Simulation summary

Compound & Symmetry & Functional & Volume [Å³ per atom] \\
\hline
MgZn5Al4N8 & C2 & PET-OMAD-S+D3(BJ) (machine-learned potential) & 12.0 \\